DFT results

With CHGNet 0.3.0 (machine-learned potential), we obtain for Cu2S4SnZn (space group I-4, #82) (+2% biaxial strain parallel to (001), zero out-of-plane strain) a strain energy Es of 6.060 meV/atom and an average in-plane stress (tensile positive) of 2.311 GPa.
Calculations on Ni2Ti2N3F3 (space group R3) with DFT-PBE yield a volume per atom of 11 Å3/atom.
Calculations on Hg2LiPd2Y3 (space group R-3m, #166) with PET-OMat-S (machine-learned potential) (remark: without LO-TO splitting) yield a highest Γ-point phonon frequency of 334 1/cm.
With DFT-HSE06, we obtain for Al2BaHfO6 (space group P4/mmm, #123) a calculated direct band gap of 3.900 eV.
Calculations on AgLiNbZr (space group Pmm2, #25) (+2% biaxial strain parallel to (100), zero out-of-plane strain) with DFT-PBE (remark: doubtful) yield a strain energy Es of 7.592 meV/atom.
With GFN1-xTB (tight binding), we obtain for B6N5As (space group P-6m2) (remark: doubtful: it relaxed to a cell whose proportions differ from the given one's by over 8%) a volume per atom of 10 Å3/atom.
Calculations on Ni2PdRuSi4 (space group Pm, #6) with BLYP yield a density of states within about 0.2 eV of the Fermi energy of 0.346 states/eV per atom.
Calculations on kesterite-type Cu2GeSe4Zn (under biaxial strain of -2.25% in the (001) plane) with DFT-PBEsol yield a strain energy Es of 5.831 meV/atom and an average in-plane stress (tensile positive) of -1.928 GPa.